Computed values

| formula | case | theory | remark | result |
|---|---|---|---|---|
| gaseous cyclo[C(CH(CH3)2)CH2CH2CH(CH3)CH2CH] | - | PBE0-D3(BJ) | - | r_min(C–H) 1.090 Å; longest bonded C-H distance 1.10 Å; nearest-neighbour C–C distance 1.330 Å; max. C-C bond length 1.53 Å |
| gaseous n-C3F7OCH3⁻ | doublet, in loosely held pieces, anion of: heptafluoropropyl methyl ether | ωB97X-D3(BJ) | - | shortest d(C–H) 1.094 Å; shortest d(C–O) 1.237 Å; shortest d(C–F) 1.339 Å; shortest C-C distance 1.555 Å |
| gaseous CH3NH2 | - | PBE0-D3(BJ) | - | r_min(C–H) 1.090 Å; longest bonded C-H distance 1.10 Å; d_C-N 1.45 Å; d_N-H 1.01 Å |
| gaseous CH3C(CH2)NC(CH3)NCCH2 | - | PBE0-D3(BJ) | - | r_min(C–H) 1.080 Å; longest bonded C-H distance 1.09 Å; nearest-neighbour C–C distance 1.300 Å; max. C-C bond length 1.49 Å; r_min(C–N) 1.210 Å; longest bonded C-N distance 1.41 Å |
| gaseous AcOEt⁻ | doublet, in loosely held pieces, anion of: ethyl acetate | ωB97X-D3(BJ) | the ion is at best metastable | shortest d(C–H) 1.097 Å; shortest C-C distance 1.491 Å; shortest d(C–O) 1.257 Å |
| gaseous OtBu⁺ | singlet, rearranged, cation of: tert-butoxyl radical | ωB97X-D3(BJ) | - | shortest d(C–H) 1.095 Å; shortest C-C distance 1.476 Å; shortest d(C–O) 1.268 Å |
| gaseous cyclo[C(CH(CH3)2)CH2CH2C(CH3)CHCH] | - | PBE0-D3(BJ) | - | r_min(C–H) 1.080 Å; longest bonded C-H distance 1.10 Å; nearest-neighbour C–C distance 1.340 Å; max. C-C bond length 1.53 Å |
| gaseous NsBu2⁺ | singlet, rearranged, cation of: di-sec-butylaminyl radical | ωB97X-D3(BJ) | - | shortest d(C–H) 1.097 Å; shortest C-C distance 1.495 Å; shortest d(C–N) 1.287 Å |
| gaseous CH2CHNH2 | - | PBE0-D3(BJ) | - | r_min(C–H) 1.080 Å; longest bonded C-H distance 1.09 Å; C-C distance 1.33 Å; d_C-N 1.38 Å; r_min(N–H) 1.000 Å; longest bonded N-H distance 1.01 Å |
| gaseous CH2CHCHCH2 | - | PBE0-D3(BJ) | - | r_min(C–H) 1.080 Å; longest bonded C-H distance 1.09 Å; nearest-neighbour C–C distance 1.330 Å; max. C-C bond length 1.45 Å |
| gaseous CH3CH(CH3)CH(CH3)CH3 | - | PBE0-D3(BJ) | - | r_min(C–H) 1.090 Å; longest bonded C-H distance 1.10 Å; nearest-neighbour C–C distance 1.520 Å; max. C-C bond length 1.54 Å |
| gaseous SiH3N(CH3)2 | - | PBE0-D3(BJ) | - | r_min(C–H) 1.090 Å; longest bonded C-H distance 1.10 Å; d_C-N 1.44 Å; d_Si-N 1.72 Å; r_min(Si–H) 1.490 Å; longest bonded Si-H distance 1.50 Å |
| gaseous tmeda | tmeda: tetramethylethylenediamine | PBE0-D3(BJ) | - | r_min(C–H) 1.090 Å; longest bonded C-H distance 1.11 Å; d_C-N 1.44 Å; C-C distance 1.52 Å |
| gaseous CHCCHCCHCHO | - | PBE0-D3(BJ) | - | r_min(C–H) 1.060 Å; longest bonded C-H distance 1.11 Å; nearest-neighbour C–C distance 1.200 Å; max. C-C bond length 1.48 Å; d_C-O 1.20 Å |
| gaseous CH3I⁻ | doublet, in loosely held pieces, anion of: iodomethane | ωB97X-D3(BJ) | - | shortest d(C–H) 1.085 Å; C–I separation 4.182 Å |
| gaseous cyclo[C(CH3)CH2CH2CH2CH] | - | PBE0-D3(BJ) | - | r_min(C–H) 1.080 Å; longest bonded C-H distance 1.10 Å; nearest-neighbour C–C distance 1.330 Å; max. C-C bond length 1.54 Å |